Computed values

compound  case  method  remark  result
polar Pca2₁ ZrO₂ with cation-site fractions of 6.25% Y and 6.25% V  stress-free, one Zr₂₈Y₂V₂O₆₄ SQS, monodomain, 1 = long axis, 3 = polarization direction with fluorite as the nonpolar reference  PBEsol  not checked against measurements  second-order elastic constant C11 301 GPa; second-order elastic constant C22 340 GPa; second-order elastic constant C33 349 GPa; second-order elastic constant C23 119 GPa; second-order elastic constant C13 97 GPa; second-order elastic constant C12 116 GPa
calcium-doped wurtzite ZnS (4.17% of cation sites)  unstressed single-domain crystal, disorder represented by a single Zn₄₆Ca₂S₄₈ quasirandom cell  r2SCAN  not checked against measurements  second-order elastic constant C11 119 GPa; second-order elastic constant C12 58 GPa; second-order elastic constant C13 48 GPa; second-order elastic constant C33 134 GPa; second-order elastic constant C44 27 GPa
calcium-doped wurtzite ZnS (8.33% of cation sites)  unstressed single-domain crystal, disorder represented by a single Zn₄₄Ca₄S₄₈ quasirandom cell  HSE06  not checked against measurements  second-order elastic constant C11 110 GPa; second-order elastic constant C12 55 GPa; second-order elastic constant C13 46 GPa; second-order elastic constant C33 111 GPa; second-order elastic constant C44 26 GPa
polar Pca2₁ ZrO₂ with cation-site fractions of 9.38% La and 9.38% V  stress-free, one Zr₂₆La₃V₃O₆₄ SQS, monodomain, 1 = long axis, 3 = polarization direction with fluorite as the nonpolar reference  r2SCAN+rVV10  not checked against measurements; the polar phase is strongly distorted  second-order elastic constant C11 209 GPa; second-order elastic constant C22 299 GPa; second-order elastic constant C33 331 GPa; second-order elastic constant C23 119 GPa; second-order elastic constant C13 78 GPa; second-order elastic constant C12 80 GPa
calcium- and niobium-codoped wurtzite GaN, with 25% and 12.5% of cation sites occupied, respectively  unstressed single-domain crystal, disorder represented by a single Ga₃₀Ca₁₂Nb₆N₄₈ quasirandom cell  r2SCAN  not checked against measurements  second-order elastic constant C11 210 GPa; second-order elastic constant C12 99 GPa; second-order elastic constant C13 86 GPa; second-order elastic constant C33 146 GPa; second-order elastic constant C44 43 GPa
polar orthorhombic (Pca21) Hf0.5Zr0.5O2 with Y on 6.25% of the cation sites and P on 6.25% of the cation sites  stress-free, one quasi-random Hf14Zr14Y2P2O64 cell, single domain, axis 1 the long one and 3 along the polarization as counted from fluorite  r2SCAN  not checked against measurements  second-order elastic constant C11 278 GPa; second-order elastic constant C22 316 GPa; second-order elastic constant C33 327 GPa; second-order elastic constant C23 128 GPa; second-order elastic constant C13 102 GPa; second-order elastic constant C12 109 GPa
Ta- and N-doped o-Hf₀.₅Zr₀.₅O₂ (Pca2₁), Ta on 12.5% of cation sites and N on 6.25% of anion sites  stress-free, one Hf₁₄Zr₁₄Ta₄O₆₀N₄ SQS, monodomain, 1 = long axis, 3 = polarization direction with fluorite as the nonpolar reference  r2SCAN  not checked against measurements  second-order elastic constant C11 370 GPa; second-order elastic constant C22 411 GPa; second-order elastic constant C33 411 GPa; second-order elastic constant C23 136 GPa; second-order elastic constant C13 107 GPa; second-order elastic constant C12 137 GPa